| formula | space group | case | method | remark | CBM effective mass [m_0] |
|---|---|---|---|---|---|
| sulvanite-type Cu3TaS4 | P-43m | - | revTPSS | - | 1.28 |
| tetragonal Ta$_{4}$Os$_{2}$NiPdSn$_{4}$ | No. 82 | (001) biaxial strain, ε$_{∥}$ = +3%, ε$_{⊥}$ = 0 | r2SCAN | - | 0.79 |
| orthorhombic Ti$_{3}$Pd$_{3}$GeSi$_{2}$ | No. 44 | - | r2SCAN | doubtful | 1.18 |
| Cs3CrO8 | I-42m | - | AM05 | - | 3.48 |